formula  symmetry  system  functional  remark  CQ(⁹¹Zr) [MHz]
monoclinic zirconium dioxide  #14  La-Ti pair (La_Zr–Ti_Zr), charge -2, spin 1/2, about C1 symmetry, nucleus: Zr with 7 O at 2.06 to 2.23 Å, 3.27 Å from the atom with the most spin  PBEsol on HSE06 geometries  not checked against measurements  -25.8